DFT results

PBEsol on HSE06 geometries predicts that the carbon-magnesium pair (C_Si–Mg_Si) in α-quartz silica (charge -1, spin 1/2, about C1 symmetry, nucleus: O with 2 Si at 1.61 to 1.62 Å, 2.52 Å from the atom with the most spin) has an isotropic hyperfine parameter a for ¹⁷O of -13.6 MHz, an axial component of the ¹⁷O hyperfine tensor, (A∥ − A_iso)/2 of -11.4 MHz, an e²qQ/h for ¹⁷O of -4.70 MHz and a ∫(ρ↑ − ρ↓) dV over the atom's Voronoi cell of 0.067 electrons. HSE06 predicts that a substitutional manganese impurity at the hafnium site (Mn_Hf) in baddeleyite-type hafnium oxide (charge -2, spin 5/2, about C1 symmetry, nucleus: O with 3 Hf at 2.09 to 2.15 Å and 1 Mn at 2.44 Å, 2.44 Å from the atom with the most spin) has an isotropic hyperfine parameter a for ¹⁷O of -4.79 MHz, an axial component of the ¹⁷O hyperfine tensor, (A∥ − A_iso)/2 of -1.09 MHz, an e²qQ/h for ¹⁷O of 1.64 MHz, a quadrupolar asymmetry parameter ηQ of 0.44, a ∫(ρ↑ − ρ↓) dV over the atom's Voronoi cell of 0.030 electrons and a Ns↑ − Ns↓ in the atom's PAW sphere of 0.003 electrons.